Calculations on Si–O scission (cluster: Si(CH3)3-OSiH3, model for: low-k SiCOH, etchant: aq. F⁻) (3 additional explicit water molecules, 1 M etchant, associative mechanism) with DLPNO-CCSD(T)/CBS//B3LYP-D4 plus ωB97M-V/SMD solvation (remark: this method missed its lab check) yield a Δ‡G at 25 °C (greatest increase from the reactants or any preceding local minimum) of 93.5 kJ mol⁻¹ and a log10(k_Eyring/s⁻¹) per bond at 25 °C with 1 mol/L etchant of -3.6. With RPBE + Boltzmann transport, we obtain for θ-CuAl2 [I4/mcm] (remark: the same calculation in r2SCAN missed its lab check) a phonon-limited electrical resistivity along a at 373 K of 7.38 μΩ·cm, a phonon-limited electrical resistivity along c at 373 K of 6.90 μΩ·cm and a directionally averaged electron-phonon resistivity at 373 K of 7.21 μΩ·cm. With HSE06, we obtain for a Se dopant on a Ge site in zinc-blende GeSi [F-43m] (ordered structure, +2 charge state) (remark: from a small supercell, whose images affect the defect strongly) a diagonal element of the isotropic on-site force-constant matrix of Se of 7.7 eV/Å². Calculations on the surface reaction Al(C2H5)F_ads → AlF_ads + C2H5_ads at the Al/Co-terminated (110) surface of CoAl with rev-vdW-DF2 yield a r(Al···C) of the scissile bond in the transition structure of 2.39 Å, a ν‡ (magnitude of the imaginary frequency, fixed slab) of 80 cm-1, a total net Bader charge of the adsorbed species in the TS geometry of 0.50 e and a zero-point energy contribution to the forward activation barrier of -0.02 eV. Calculations on migration of the F interstitial in diamond (C) (path: the lowest for long-range travel, charge -1) with r2SCAN (remark: depends on the cell's size; a rival form or path lies close; it may have changed its form; this method missed its lab check) yield a migration energy at +1% strain under uniaxial stress along [110], most favorable orientation of 0.841 eV. Calculations on one Ru atom on suspended single-layer h-BN with a 21.8° tilt GB made of 5-7 rings, B-B bonded with RPBE on r²SCAN+rVV10 geometries (remark: the same calculation in r2SCAN+rVV10 missed its lab check) yield an E_bind at the most favourable binding site, free-atom reference, positive when bound of 1.69 eV, a saddle-point energy for permeation relative to the free atom of 0.74 eV, an energy at the global minimum site vs. adatom on the pristine sheet of -1.35 eV and an energy at the through-sheet saddle point with respect to an adatom on the defect-free sheet of 1.09 eV. With HSE06, we obtain for a N dopant on an O site adjacent to an O-site vacancy in hexagonal La2O3 [P-3m1] (global-minimum configuration found for each charge state) (remark: not checked against measurements) a defect relaxation volume in charge state -1 at EF = E_VBM of 10.6 Å³, a trace of the relaxation volume tensor for q = -1, EF at the CBM of 9.8 Å³, a linear strain dependence of the formation energy under in-plane biaxial tension on (001), defect charge -1, Fermi level pinned at the valence band edge of -131 meV/% and a strain derivative of the defect formation energy under uniaxial tension along [100], charge state -1, Fermi level at the VBM of -22 meV/%. Calculations on the gas-phase dissociative ionization e⁻ + AlH2(hmds) → AlH(hmds)⁺ (rearranged) + H + 2 e⁻ (hmds: bis(trimethylsilyl)amido) with ωB97M-V//ωB97X-D3(BJ) (remark: not checked against measurements) yield a thermochemical threshold at 0 K of 9.15 eV. Calculations on the gas-phase reaction HfCl2(OH)2 → HfCl(OH)2 + Cl with a collision-limit estimate on r²SCAN-D4//PBE0-D3(BJ) (remark: not checked against measurements) yield an upper-bound log10 k(p→∞) at 200 °C, with k in s⁻¹ of -39.7, an upper-bound log10 k(p→∞) at 300 °C, with k in s⁻¹ of -29.9 and an upper-bound log10 k(p→∞) at 400 °C, with k in s⁻¹ of -23.0. With PBEsol on r²SCAN+rVV10 geometries, we obtain for polar orthorhombic Pca2₁ Hf0.5Zr0.5O2 with La on an Hf site paired with a vacant O site at the 180° domain wall on (110) (with the tetragonal pattern reversed and the polar layers in register, cations ordered in planes that alternate along c, charge +1, defect at (0, 0, 0) and (0.25, -0.25, 0.25) of the non-polar parent's cell, 3-fold O site, one defect per 74 Å² of wall, wall moving with oxygen crossing the cation plane) (remark: not checked against measurements; the defect changes its form as the wall passes; a layer can be half reversed, so the wall's places are only nominal; depends on the cell's width; a well on the path isn't counted; uncorrected for its images' field, which can attract the wall) an overall energy barrier for the domain wall to pass the defect, easier direction of 1.258 eV and an overall DW propagation barrier across the defect site (harder direction) of 1.258 eV. With r2SCAN, we obtain for interstitial S at the 52.2° Σ75 asymmetric GB in bcc Mo with (3 -4 0)/(2 -11 10) planes (rank 31 among 93 sites, lowest MLIP energy first, solute density 0.67 nm⁻²) (remark: not checked against measurements; the solute changed the boundary's structure) a segregation energy relative to the most stable bulk Mo site (negative = bound) of -1.52 eV. With r2SCAN, we obtain for N_O in a-InGaZnO4 (cooling rate 3 K/ps) (charge +1, as N bonded to an O, with O bonded to Ga at 1.87 Å, Zn at 2.03 Å, and N bonded to In at 2.16 Å, In at 2.19 Å, In at 2.22 Å) (remark: a learned potential made the glass) a bond length d(O-N) of 1.506 Å, a maximum harmonic wavenumber ν̃_max of the defect atoms, host held fixed of 800 cm-1, an AIM charge q(O) of that atom of -0.91 e and an AIM charge q(N) of that atom of -0.84 e. Calculations on an antiparallel bilayer of PtS2 on HfS2 in AbC BaC stacking (sites lettered from the bottom, anions in capitals, strained to a common lattice) with rev-vdW-DF2 with spin-orbit coupling (remark: not checked against measurements) yield a valence band edge Ev relative to the upper vacuum level (at fractional position 0.30 along the line from Γ to K) of -6.349 eV, a fraction of the VBM state localized on layer 1 from the bottom of 16 %, a fraction of the VBM state localized on layer 2 from the bottom of 84 %, an E_CBM at M w.r.t. the vacuum above the top surface of -5.595 eV, a fraction of the CBM probability density in layer 1 from the bottom of 99 % and a fraction of the CBM probability density in layer 2 from the bottom of 1 %. Calculations on the gas-phase reaction TiF2(OH)2 → TiF2(OH) + OH with a collision-limit estimate on PBE0-D3(BJ) (remark: not checked against measurements) yield an upper-bound log10 k(p→∞) at 200 °C, with k in s⁻¹ of -29.8, an upper-bound log10 k(p→∞) at 300 °C, with k in s⁻¹ of -21.6 and an upper-bound log10 k(p→∞) at 400 °C, with k in s⁻¹ of -15.9. Calculations on a Ga atom (bonded to 5 O; 2.56 Å from the defect) at interstitial H (charge -1; as a hydroxyl; nearest metals Zn at 2.5 Å, Ga at 2.5 Å, Ga at 2.6 Å, Ga at 2.8 Å and Ga at 3.2 Å) in amorphous multicomponent oxide with In, Ga and Zn cations in a mole ratio of 2:3:1 with r2SCAN (remark: such values missed their lab check; a learned potential made the glass; metals trap two of the electrons, and in HSE06 such forms are almost never as stable as charge +1) yield a C_Q(⁷¹Ga) of -7.7 MHz and an EFG asymmetry parameter η of 0.50. Calculations on S substituting for Ni at the Σ9 (221)[1-10] symmetric tilt grain boundary in CsCl-type NiAl (1.35 solute atoms per nm²) with RPBE (remark: not checked against measurements; a lower structure may exist) yield a most-stable-site segregation energy, bulk NiAl same-site reference, negative when bound of -1.03 eV. With r2SCAN, we obtain for an Al dopant on a Hf site adjacent to the Li interstitial in m-HfO2 (global-minimum configuration found for each charge state) (remark: the supercell may bias an open shell's anisotropy; not checked against measurements) a linear strain dependence of the formation energy under in-plane biaxial tension on (001), defect charge +1, Fermi level pinned at the valence band edge of 136 meV/% and a strain derivative of the defect formation energy under uniaxial tension along [100], charge state +1, Fermi level at the VBM of 62 meV/%. With RPBE//r²SCAN+rVV10, we obtain for the ligand transfer F* + Hacac → acac* + HF, which hands acac to a top La atom (originally bonded to 9 F) on LaF3(0001) surface (A = 1.33 nm² per surface cell) (remark: r2SCAN+rVV10 missed its lab check on barriers; a higher saddle may lie on the way; a lower path may exist; other bonds change too) an activation energy from the adsorbed state of 0.74 eV, a TS energy relative to separated reactants of 0.78 eV and a reverse reaction barrier with the products still adsorbed of 0.24 eV. Calculations on the gas-phase dissociative ionization e⁻ + ZrCl2(OH) → ZrCl(OH)⁺ + Cl + 2 e⁻ with ωB97M-V//ωB97X-D3(BJ) (remark: not checked against measurements) yield a thermochemical threshold at 0 K of 12.03 eV. Calculations on the aqueous oxidation of the Ge-Si bond of Ge(OSiH3)(SiH3)2-SiH3 (a cluster model of SiGe under its native oxide) by H2O2 (3 further explicit waters, etchant at 1 mol/L, multistep oxidation) with ωB97M-V/C-PCM//B3LYP-D4 (remark: this method missed its lab check) yield a G(reactant complex) − G(separated reactants) at 25 °C of 38.3 kJ mol⁻¹, a Gibbs free energy change from the isolated reactants to the first intermediate, in which the bond remains intact, at 25 °C of 81.5 kJ mol⁻¹, a Gibbs energy of the second reaction intermediate referenced to the infinitely separated reactants (after bond scission, with no group in its place, 25 °C) of 68.4 kJ mol⁻¹, a Gibbs energy of the third transition state relative to the separated reactants (Ge-O forms, O-O breaks and 2 H transfers, 25 °C) of 108.0 kJ/mol and a ΔGPC relative to isolated reactants (T = 25 °C) of -413.6 kJ mol⁻¹. Calculations on the jump of one host Si atom into a neighboring Si vacancy in TiSi2 [Fddd] (2.52 Å jump with fractional vector 0.25, 0.07, 0.25, with a the shortest axis and c the longest) with r²SCAN + a wind-force scattering model (remark: this method missed its lab check; its sign is often wrong in transition metals) yield an electron-wind parameter K = ρZ_wind for I ∥ jump vector, counted negative when the wind drives the atom along the electron flow of -40 μΩ·cm, a wind effective valence times resistivity, K, for current flow parallel to a (negative sign for a wind force along the electron flow) of -353 μΩ·cm and an electromigration wind coefficient K, ρ × Z*_wind, with j ∥ c (negative = force in the direction of electron flow) of 76 μΩ·cm. Calculations on the CuH⁻ + F dissociation channel of electron attachment to an isolated CuHF molecule with ωB97M-V//ωB97X-D3(BJ) (remark: not checked against measurements) yield a thermochemical threshold at 0 K of 3.02 eV. With DD-RSH-CAM, we obtain for interstitial B in As2Se3 [C2/m] (remark: a charge may not be stable; a lower state may be missing; this method missed its lab check) a q_max (stable charge states) of 3 e and a lowest thermodynamically stable charge state of -3 e. With r²SCAN+rVV10, we obtain for perovskite SrHfO3 with 1 Sc for Hf and 1 Nb for Hf in 8 formula units (lowest arrangement found, stress-free, space group P-1) (remark: not checked against measurements) an O character of the VBM of 0.94, a fraction of Nb character at the bottom of the conduction band of 0.61, a fraction of Hf character at the bottom of the conduction band of 0.23 and a fraction of O character at the bottom of the conduction band of 0.14.